Simulation summary

polar Pca2₁ phase of ZrO2 with 6.25 cat.% Y and compensating vacancies on 1.56% of O sites, the Y filling adjacent cation planes perpendicular to b in turn, at zero stress, Zr30Y2O63 supercell without domain walls, tensor axes: 1 long axis, 3 along P (P = 0 in fluorite) by DFT (PBEsol) (remark: not checked against measurements) → d33 -2.9 pm/V, d31 -1.4 pm/V, d32 -3.6 pm/V, d15 -2.9 pm/V, d24 9.9 pm/V, d33,f of a substrate-clamped film along the c axis -4.51 pm/V
ZnO (wurtzite, [V_O] = 4.17% of O sites, uncompensated), fully relaxed Zn48O46 supercell, single-domain by DFT (r2SCAN) (remark: not checked against measurements; may be wrong, to judge by measurements) → d33 10.9 pm/V, d31 -5.1 pm/V, d15 -10.7 pm/V, d33,f of a substrate-clamped film along the c axis 5.89 pm/V